Within DFT (r2SCAN), orthorhombic YScAlN3 (No. 47) (remark: doubtful: it includes the strain energy of another functional's geometry) is found to have a mixing enthalpy with respect to Pmmm YSc2N3 and Pmmm YAl2N3 of 15.89 meV/atom.
Within PET-OMat-S (machine-learned potential), orthorhombic Y2Sc3AlN6 (No. 47) (remark: doubtful: the cell and its end members may not have kept one structure) is found to have a mixing enthalpy with respect to Pmmm YSc2N3 and Pmmm YAl2N3 of 38.48 meV/atom.